CsLiI2 in Immm, (100) surface, 11.7 Å film by DFT-r2SCAN => ionisation energy 5.66 eV